Computed values

Bi2NiPtO6 [R3, #146]
functional: r2SCAN+U
rigidity modulus: 50.3 GPa
elastic modulus (E): 133 GPa
Poisson's ratio (μ): 0.32
D_calc: 10.2 g/cm^3
inverse volume compressibility: 118 GPa
elastic anisotropy (universal index): 0.52

Fe2Ni21B6 [Fm-3m, #225]
functional: r2SCAN
nearest-neighbour bond length d(Ni–B): 2.05 Å
Ni–Ni nearest-neighbor distance: 2.36 Å
nearest-neighbour bond length d(Fe–Ni): 2.37 Å

Rb7TeCl5 [Cmcm]
functional: r2SCAN+rVV10
hull distance: 33 meV/atom
E_coh per atom: 3.14 eV atom⁻¹
D_calc: 3.03 g/cm^3
formation energy E_f calculated with spin–orbit coupling (SOC): -1.997 eV atom⁻¹

CaLaZn4 [Imm2, #44]
functional: r2SCAN
V/N: 21.6 Å3/atom

WTe2 [P-6m2, #187]
functional: r2SCAN+rVV10
computed volume deformation potential of the minimum direct band gap: -1.06 eV
inverse volume compressibility: 24.4 GPa

KLi2MnBr6 [P-1, #2]
functional: r2SCAN+U+rVV10 shifted to the HSE06 gap
computed onset–gap separation (E_onset − E_gap): 0.03 eV
direct absorption onset at α = 10 μm⁻¹: 1.73 eV
coefficient of direct absorption for 589 nm light: 12 per μm
η_max of an ideal 0.5 μm thick solar cell (direct transitions only): 26.4 %

Nb2RuAu [P4/mmm, #123]
functional: r2SCAN
unscreened free-carrier plasma energy ħω_p: 5.74 eV
smallest principal Drude plasma energy ħω_p: 4.11 eV
lowest plasmon frequency: 12.07 eV
plasmonic figure of merit −ε′/ε″ at 633 nm: 0.12
solar energy absorption of an opaque layer: 34 %
T_vis of a 10 nm film: 16 %

CuNi(CN)4 [Cmcm, #63]
functional: r2SCAN+rVV10 shifted to the HSE06 gap
real part of the refractive index for E ∥ a at 589 nm: 1.91
refractive index n along [010] at λ = 589 nm: 1.91
n (E ∥ c, λ = 589 nm): 1.56

Hf2WSi2 [P4/mbm, #127]
functional: r2SCAN
remark: metallic, and in good metals electrons carry most of the heat
K/G: 1.52
longitudinal wave speed cL: 5.47 km/s
shear-wave speed cs: 3.24 km/s
mean sound velocity vm: 3.58 km/s
θD: 419 K
minimal lattice thermal conductivity (k_min): 1.0 W/(m K)

LiSbSeS [Cc]
functional: HSE06
computed lowest direct bandgap: 0.32 eV
computed energy gap including spin-orbit interaction: 0.17 eV
computed minimum direct band gap with spin-orbit coupling: 0.17 eV

Hf4RhAl [I422]
functional: r2SCAN
N(EF) with SOC: 0.63 per eV per atom
cohesive energy including spin-orbit coupling: 5.93 eV atom⁻¹

TiRu4Sn3 [I4/mmm]
functional: r2SCAN
V/N: 15.8 Å3/atom

La5Au2 [C2/c, #15]
functional: r2SCAN
average Bader charge of La: 0.86 e
average Bader charge of Au: -2.16 e

Cs3Cd2InBr8 [P-3m1, #164]
functional: r2SCAN+rVV10
CBM effective mass: 0.50 m₀

ordered ZnIn0.5Ga2.5 [Immm, #71]
functional: r2SCAN
nearest-neighbour bond length d(Zn–Ga): 2.53 Å
nearest-neighbour bond length d(Zn–In): 3.04 Å

C6H8Br2HgN2 [P-1, #2]
functional: r2SCAN+rVV10
me* (DOS): 6.9 m₀
effective density of states at the conduction band edge at room temperature: 4.6e+20 cm^-3
energy offset of the second conduction band from the first: 0.01 eV
hole effective mass: 2.0 m₀
hole DOS effective mass: 2.6 m₀
valence-band effective DOS at room temperature: 1.1e+20 cm^-3

VSb2Se4 [C2/m, #12], 121Sb Mössbauer spectrum
functional: r2SCAN+rVV10
mean isomer shift δ with respect to InSb: -5.93 mm/s

Ca2Cu3Ga6 [P-62m, #189]
functional: r2SCAN
V/N: 18.1 Å3/atom

AsSe [P212121]
functional: r2SCAN+rVV10
me* along b: 0.32 m₀
electron m* (∥ c): 0.83 m₀
me* along a: 0.87 m₀

TiPd4Pt [Cmmm, #65]
functional: r2SCAN
Ti-3d N(EF) per eV per Ti atom: 0.45
Pd-4d N(EF) per eV per Pd atom: 0.37
Pt-5d N(EF) per eV per Pt atom: 0.46

NiRh9Ir2 [P4/mmm, #123]
functional: r2SCAN
remark: metallic, and in good metals electrons carry most of the heat
K/G: 1.78
longitudinal wave speed cL: 6.00 km/s
shear-wave speed cs: 3.40 km/s
mean sound velocity vm: 3.78 km/s
θD: 472 K
minimal lattice thermal conductivity (k_min): 1.3 W/(m K)

BaSrSi [Pnma, #62]
functional: r2SCAN
me* along b: 0.082 m₀
me* along a: 0.39 m₀
electron m* (∥ c): 0.48 m₀

Zn5Ga4Al2 [C2/m, #12]
functional: r2SCAN
width of the hyperbolic frequency range: 0.00 eV
mean ε2 over 800–2500 nm (interband only, no Drude term): 102

CaLa5P6 [C2/m, #12]
functional: r2SCAN+rVV10
ε″ (interband, 3 eV): 5.4
ε″ (interband, 5 eV): 6.7

AmB4O8 [C2/c, #15]
functional: r2SCAN
hull distance: 16 meV/atom
E_coh per atom: 6.48 eV atom⁻¹
D_calc: 6.19 g/cm^3
formation energy E_f calculated with spin–orbit coupling (SOC): -2.674 eV atom⁻¹

YTaFe [P4/nmm, #129]
functional: r2SCAN
largest spin magnetic moment in an atom-centered sphere: 1.44 μB

Sr2Pd4Zn3Ge [P-4m2, #115]
functional: r2SCAN
real permittivity ε′ at 633 nm: -10
imaginary part of the dielectric constant at a wavelength of 633 nm: 13

Zn2MnSe3 [Cc, #9]
functional: r2SCAN
single-crystal elastic constant C11: 98.5 GPa
single-crystal elastic constant C12: 46.1 GPa
single-crystal elastic constant C13: 38.5 GPa
single-crystal elastic constant C22: 98.6 GPa
single-crystal elastic constant C23: 38.6 GPa
single-crystal elastic constant C33: 102 GPa

Sr4P2BrCl [P2/m, #10]
functional: r2SCAN+rVV10 shifted to the HSE06 gap
computed onset–gap separation (E_onset − E_gap): 0.15 eV
direct absorption onset at α = 10 μm⁻¹: 2.65 eV
coefficient of direct absorption for 589 nm light: 0.00 per μm
η_max of an ideal 0.5 μm thick solar cell (direct transitions only): 15.3 %

ZrPdAu4 [C2/m]
functional: r2SCAN
bulk elastic modulus: 164 GPa

CaIn2Se4 [Cmcm, #63]
functional: r2SCAN+rVV10
In 5s electron count per atom (filled states): 1.0
VBM-referenced center of mass of the occupied In 5s partial DOS: -5.75 eV
In 5p electron count per atom (filled states): 1.6
Se 4p electron count per atom (filled states): 4.8
VBM-referenced center of mass of the occupied Se 4p partial DOS: -1.98 eV

NaPaAs2 [R-3m]
functional: r2SCAN+rVV10
me* in the ab plane: 9.8 m₀
electron m* (∥ c): 2.6 m₀